Calculated properties

Task: estimate the transition-state theory on optB88-vdW//r²SCAN+rVV10 result for the reaction O-H* + Ir(MeCp)(chd) → O-Ir(chd)* + MeCpH (Ir(MeCp)(chd) = (1,3-cyclohexadiene)(methylcyclopentadienyl)iridium) on OH-terminated amorphous SiO2 (4.1 OH nm⁻²) (in-plane cell area 1.45 nm², pressure of the gas 10 Pa) (remark: r2SCAN+rVV10 missed its lab check on sticking probabilities; a lower path may exist; one patch of a glass that a learned potential made; the slab has a lower form).
Answer: log10 of the net rate per site in s⁻¹, ignoring competing reactions (150 °C) -5.2, log10 of the net rate per site in s⁻¹, ignoring competing reactions (250 °C) -4.1, log10 of the net rate per site in s⁻¹, ignoring competing reactions (350 °C) -3.6 and log10 of the net rate per site in s⁻¹, ignoring competing reactions (450 °C) -3.2

Q: What does transition-state theory on optB88-vdW//r²SCAN+rVV10 give for the reaction C4H7O2* + H2 → nPrCOOH + H* at a full inhibitor layer of butanoic acid (bound by nPrCOOH → C4H7O2* + ½ H2; 5.6 per nm²) on pristine (100) surface of TiN (in-plane cell area 1.78 nm², pressure of the gas 10 Pa) (remark: r2SCAN+rVV10 missed its lab check on layers' densities and losses; other bonds change too; the loss may only thin the layer)?
A: The log10 of the net rate per site in s⁻¹, ignoring competing reactions (150 °C) is -28.2, the log10 of the net rate per site in s⁻¹, ignoring competing reactions (250 °C) is -22.0, the log10 of the net rate per site in s⁻¹, ignoring competing reactions (350 °C) is -17.9 and the log10 of the net rate per site in s⁻¹, ignoring competing reactions (450 °C) is -15.0.

Task: estimate the transition-state theory on rev-vdW-DF2//r²SCAN+rVV10 result for the reaction MoCl5 → MoCl4* + Cl* at a full inhibitor layer of acetylacetone (enol) (bound by Hacac + OH* → C5H7O2* + H2O; 3.3 per nm²) on OH-terminated amorphous HfO2 (6.7 OH nm⁻²) (in-plane cell area 1.19 nm², pressure of the gas 10 Pa) (remark: not checked against measurements; an electron may have moved between the precursor and the surface; from a constrained structure, not a true saddle; in the adsorbed product the ligand only bridges to the surface; one patch of a glass that a learned potential made; the adsorbed precursor is ionized, so this holds only at about one per cell; the product can fall back, so it assumes a further step that takes 1 s; the top may be a constrained point on the way into the layer; the top of the way in, as none of the reaction's own was located; with estimated vibrations).
Answer: log10 of the net rate per site in s⁻¹, ignoring competing reactions (250 °C) -21.4, log10 of the net rate per site in s⁻¹, ignoring competing reactions (400 °C) -19.7 and log10 of the net rate per site in s⁻¹, ignoring competing reactions (550 °C) -18.6

Q: What does transition-state theory on r²SCAN+rVV10 give for the reaction MoF6 → MoF5* + F* at a full inhibitor layer of butylphosphonic acid (bound by BuPO3H2 → PC4H10O3* + ½ H2; 5.4 per nm²) on bare tungsten(110) (in-plane cell area 1.48 nm², pressure of the gas 10 Pa) (remark: not checked against measurements; each molecule is taken to wait as the bound ion; from a constrained structure, not a true saddle; the adsorbed precursor is ionized, so this holds only at about one per cell; the inhibitors move aside, over an unknown barrier; the product can fall back, so it assumes a further step that takes 1 s; the top may be a constrained point on the way into the layer; with estimated vibrations)?
A: The log10 of the net rate per site in s⁻¹, ignoring competing reactions (250 °C) is -9.5, the log10 of the net rate per site in s⁻¹, ignoring competing reactions (400 °C) is -7.7 and the log10 of the net rate per site in s⁻¹, ignoring competing reactions (550 °C) is -6.6.

Q: What does transition-state theory on optB88-vdW//r²SCAN+rVV10 give for the reaction [C6H5N]H* + Al(iBu)3 → [C6H5N]Al(iBu)2* + isobutane (Al(iBu)3 = triisobutylaluminium) at a full inhibitor layer of aniline (bound by aniline → C6H6N* + ½ H2; 5.4 per nm²), less one molecule per cell, on bare copper(111) (in-plane cell area 1.48 nm², pressure of the gas 10 Pa) (remark: not checked against measurements; a lower path may exist; from a constrained structure, not a true saddle; the final products' energy is unknown; with estimated vibrations)?
A: The log10 of the net rate per site in s⁻¹, ignoring competing reactions (150 °C) is -33.0, the log10 of the net rate per site in s⁻¹, ignoring competing reactions (250 °C) is -27.2 and the log10 of the net rate per site in s⁻¹, ignoring competing reactions (350 °C) is -23.2.

Task: estimate the transition-state theory on rev-vdW-DF2//r²SCAN+rVV10 result for the reaction [C6H5N]H* + Hf(NMe2)4 → [C6H5N]Hf(NMe2)3* + HNMe2 (Hf(NMe2)4 = tetrakis(dimethylamido)hafnium) at a full inhibitor layer of aniline (bound by aniline → C6H6N* + ½ H2; 4.0 per nm²) on ruthenium (0001) surface with an ordered (2×2) oxygen adlayer in hcp hollows at 1/4 monolayer coverage (in-plane cell area 1.76 nm², pressure of the gas 10 Pa) (remark: not checked against measurements; from a constrained structure, not a true saddle; the final products' energy is unknown; with estimated vibrations).
Answer: log10 of the net rate per site in s⁻¹, ignoring competing reactions (150 °C) -51.0, log10 of the net rate per site in s⁻¹, ignoring competing reactions (250 °C) -42.3 and log10 of the net rate per site in s⁻¹, ignoring competing reactions (350 °C) -36.4